Calculated properties

crystal & space group & method & heat of formation [eV per atom] \\
\hline
Ho2MgTiO6 & P21 & r²SCAN & -3.59 \\
La4Bi3Te & Pm-3m, cubic & r²SCAN & -1.47 \\
LiCuP & P4/nmm, tetragonal & r²SCAN & -0.46 \\
RaPdO2 & Cmcm, orthorhombic & r²SCAN & -1.71 \\